DFT results

Compound & Space group & Theory & Formation energy [eV/atom] \\
\hline
Al2B4As5P & Cm & PET-OMat-S (machine-learned potential) & 0.0 \\